{"formula": "K16Si8TeSe7S16", "sg": "Cm, #8", "xc": "r2SCAN+rVV10", "density [g/cc]": 2.50, "energy above the lowest-energy combination of other phases [meV atom⁻¹]": 7, "cohesive energy per atom [eV/atom]": 3.81}